Pb4Bi3Fe2Cr3O16 in P3m1 was studied in r2SCAN+U, where its D_calc equals 7.89 g/cc and its formation energy with respect to competing phases equals 121 meV/atom.
VTiBiO6 in P21212 was studied in r2SCAN, where its D_calc equals 6.14 g/cc, its formation energy with respect to competing phases equals 55 meV/atom and its atomization energy per atom equals 5.65 eV/atom.
Within r2SCAN, Al3Pd4Mg in I4/mmm is found to have a D_calc of 7.59 g/cc, a formation energy with respect to competing phases of 12 meV/atom, an atomization energy per atom of 4.48 eV/atom and a density of states at the Fermi level of 0.32 per eV per atom.
Within r2SCAN+rVV10, InZn2AgTe4 in I-42m is found to have a D_calc of 5.83 g/cc, a formation energy with respect to competing phases of 10 meV/atom and an atomization energy per atom of 2.80 eV/atom.
Within r2SCAN, Ca3GeTe4 in R-3m is found to have a D_calc of 4.68 g/cc, a formation energy with respect to competing phases of 58 meV/atom and an atomization energy per atom of 3.80 eV/atom.
Li2RbI2Br in Pnma was studied in r2SCAN+rVV10, where its D_calc equals 3.56 g/cc, its formation energy with respect to competing phases equals 35 meV/atom and its atomization energy per atom equals 2.99 eV/atom.
Be4CuO4F in P-3m1 was studied in r2SCAN+U, where its D_calc equals 3.90 g/cc and its formation energy with respect to competing phases equals 8 meV/atom.
Within r2SCAN, CuBe2BS4 in Pmn21 is found to have a D_calc of 3.21 g/cc, a formation energy with respect to competing phases of 5 meV/atom and an atomization energy per atom of 4.52 eV/atom.
Experiment gives MoO2Cl2 (phase not stated) a density of 3.31 g/cm³ (290 K). Within r2SCAN+rVV10, molybdenum(VI) dichloride dioxide in Fmm2 is found to have a D_calc of 3.17 g/cc, a formation energy with respect to competing phases of -36 meV/atom and an atomization energy per atom of 4.52 eV/atom.
Al3MgNOF12 in P1 was studied in r2SCAN+rVV10, where its D_calc equals 2.95 g/cc, its formation energy with respect to competing phases equals -7 meV/atom and its atomization energy per atom equals 5.08 eV/atom.
V3Nb3O8 in Pmn21 was studied in r2SCAN+U, where its D_calc equals 5.90 g/cc and its formation energy with respect to competing phases equals 52 meV/atom.
Tl6Se3I in P21/m was studied in r2SCAN+rVV10, where its D_calc equals 8.00 g/cc, its formation energy with respect to competing phases equals 68 meV/atom, its atomization energy per atom equals 2.78 eV/atom and its density of states at the Fermi level equals 0.36 per eV per atom.
Within r2SCAN+D4, GeSiAs2 in P3m1 is found to have a D_calc of 4.40 g/cc and a formation energy with respect to competing phases of 34 meV/atom.
Zn2BeO3 in Cmc21 was studied in r2SCAN, where its D_calc equals 5.28 g/cc, its formation energy with respect to competing phases equals 21 meV/atom and its atomization energy per atom equals 4.61 eV/atom.
Within r2SCAN, Si7As5 in P2/m is found to have a D_calc of 3.31 g/cc and an atomization energy per atom of 4.00 eV/atom.
Within r2SCAN+U, double perovskite WFeCa2O6 is found to have a D_calc of 5.85 g/cc and a formation energy with respect to competing phases of -13 meV/atom.
Experimentally, Hf2InC (P63/mmc) has a density of 11.57 g/cm³ (theoretical density from lattice parameters). Within r2SCAN, Hf2InC MAX phase in P63/mmc is found to have a D_calc of 11.42 g/cc, a formation energy with respect to competing phases of -36 meV/atom, an atomization energy per atom of 6.50 eV/atom and a density of states at the Fermi level of 0.23 per eV per atom.
Within r2SCAN, CuLuO2 in P42/mmc is found to have a D_calc of 6.01 g/cc, a formation energy with respect to competing phases of 311 meV/atom and an atomization energy per atom of 5.77 eV/atom.
VHfO3 in R3c was studied in r2SCAN+U, where its D_calc equals 7.87 g/cc and its formation energy with respect to competing phases equals 34 meV/atom.
NbKS2 in P-6m2 was studied in r2SCAN+rVV10, where its D_calc equals 4.09 g/cc, its formation energy with respect to competing phases equals 6 meV/atom and its atomization energy per atom equals 4.88 eV/atom.
Within r2SCAN+rVV10, SnGa3LiP4 in P3m1 is found to have a D_calc of 3.98 g/cc, a formation energy with respect to competing phases of 32 meV/atom and an atomization energy per atom of 3.60 eV/atom.
Be9Sb2SiTe8 in P-4m2 was studied in r2SCAN+rVV10, where its D_calc equals 5.00 g/cc, its formation energy with respect to competing phases equals 14 meV/atom and its atomization energy per atom equals 3.63 eV/atom.
Rb3NaEr2IO3F9 in R3m was studied in r2SCAN, where its D_calc equals 4.74 g/cc and its formation energy with respect to competing phases equals 63 meV/atom.
Experiment gives DyAlO3 (perovskite, Pnma) a density of 7.702 g/cm³ (from unit-cell volume). dysprosium aluminate in P63/mmc was studied in r2SCAN, where its D_calc equals 6.71 g/cc and its formation energy with respect to competing phases equals 125 meV/atom.